FeInB$_2$O$_6$ (space group R$\bar{3}$); r2SCAN+U; rms atomic displacement of iron per Cartesian direction at 298 K: 0.062 Å; rms atomic displacement of indium per Cartesian direction at 298 K: 0.062 Å; rms atomic displacement of boron per Cartesian direction at 298 K: 0.066 Å; rms atomic displacement of oxygen per Cartesian direction at 298 K: 0.073 Å